crystal  symmetry  functional  remark  result
Pt<sub>6</sub>HgIn<sub>5</sub>  No. 187  r2SCAN+rVV10  -  volume 20.3 Å3/atom
norsethite BaMg(CO<sub>3</sub>)<sub>2</sub>  No. 166  DFT (r2SCAN)  without LO-TO splitting  highest phonon wavenumber at q = 0 (without LO–TO splitting) 1462 cm^-1
LuTl  Pm-3m  DFT (PBEsol)  -  logarithmically averaged phonon energy ħω_log 7.0 meV; λ<sub>L</sub> (clean limit) 45 nm; clean-limit coherence length 1771 nm; λ⟨ω²⟩ 33 meV²
Nb4NiGa  P4/mcc  DFT (r2SCAN)  -  crystal density 8.47 g/cc; decomposition energy (negative if stable) 28 meV per atom; E<sub>coh</sub> 5.78 eV atom⁻¹; density of states at the Fermi level 0.76 per eV per atom
MgGaSi  No. 129  DFT (r2SCAN)  -  heat of formation 0.11 eV atom⁻¹
ZrIrPt  No. 62  DFT (PBEsol)  -  heat of formation -0.85 eV atom⁻¹
Sm<sub>4</sub>PdO<sub>7</sub>  No. 12  DFT (r2SCAN)  4f moments left out  net magnetic moment μ 0.00 Bohr magnetons per atom
SrPr<sub>4</sub>Pt<sub>5</sub>  No. 63  r2SCAN, from the Fermi surface  -  average unscreened plasma frequency 3.97 eV
CsAg2PS4  C2/c  r2SCAN+rVV10  -  crystal density 4.20 g/cc; decomposition energy (negative if stable) 9 meV per atom; E<sub>coh</sub> 3.45 eV atom⁻¹
Cs<sub>2</sub>Sn<sub>2</sub>O<sub>3</sub>  No. 166  DFT-LDA  -  net magnetic moment μ 0.00 Bohr magnetons per atom
CsLaTe2  R-3m  DFT (r2SCAN)  -  r2SCAN electronic dielectric constant 5.51
NaPbF3  P63  DFT (r2SCAN)  -  net magnetic moment μ 0.00 Bohr magnetons per atom
MgGaBi3Te  P-3m1  hybrid DFT (HSE06)  -  theoretical E<sub>g</sub> 0.00 eV
RbAg<sub>3</sub>S<sub>2</sub>  No. 164  r2SCAN+rVV10  -  heat of formation -0.46 eV atom⁻¹
GaSb-I  -  r2SCAN+rVV10, for one domain at 0 K  -  magnitude of the longitudinal piezoelectric coefficient d<sub>33</sub> along c 0.0 pC/N
IrSnAs  No. 31  DFT-LDA  -  theoretical E<sub>g</sub> 0.00 eV